Calculated properties

formula, system, functional, remark, "isotropic part of the 95Mo hyperfine tensor at the atom with the largest spin, charge state 0 [MHz]"
an S vacancy with added Cl near the interface of amorphous Al2O3 on monolayer MoS2, 1.5 Å into the monolayer MoS2 from interface 1, HSE06+D3(BJ), one site in one model; this method missed its lab check, 74.8